Computed values

Stillinger-Weber (force field) gives an ultrathin sheet of ordered Mo0.5W0.5Se2 (remark: doubtful: the cell and its end members may not have kept one structure) an alloy formation energy referenced to the corresponding MoSe2 and WSe2 sheets of 0.323 meV atom⁻¹.
GFN1-xTB (tight binding) gives a sheet of Mo3WSe8 (remark: doubtful: the cell and its end members may not have kept one structure) an alloy formation energy referenced to the corresponding MoSe2 and WSe2 sheets of -0.456 meV atom⁻¹.